First-principles data

- β-Si<sub>3</sub>N<sub>4</sub>(0001) functionalized with NH<sub>2</sub> at 6.0/nm² and NH at 6.0/nm², gain peak (mostly the symmetric N-H stretch of weakly hydrogen-bonded NH2 bonded to Si) in the infrared difference spectrum (after less before, reacting groups only, field normal to the surface, 20 cm-1 line width) of the step N-H* + RuCp2 → N-Ru(C5H5)* + CpH, lateral cell size 1.5 nm²: r2SCAN+rVV10 (remark: not checked against measurements; the product may have lower forms) IR intensity gained per cell (single-line equivalent at equal height) 38 km/mol
- Mo(110) with no preadsorbed species, gain peak (mostly the symmetric C-H stretch of CH3 bonded to C) in the infrared difference spectrum (after less before, reacting groups only, field normal to the surface, 20 cm-1 line width) of the step SiH3(NiPr2) → SiH3* + NiPr2*, lateral cell size 1.1 nm²: r2SCAN+rVV10 (remark: not checked against measurements; the product may have lower forms) IR intensity gained per cell (single-line equivalent at equal height) 9.5 km/mol